First-principles data

1. Ba3NiON2 (space group P4/mmm): r2SCAN meta-GGA rms displacement along one axis at 298 K (Ba) 0.099 Å, rms displacement along one axis at 298 K (Ni) 0.091 Å, rms displacement along one axis at 298 K (O) 0.132 Å, rms displacement along one axis at 298 K (N) 0.108 Å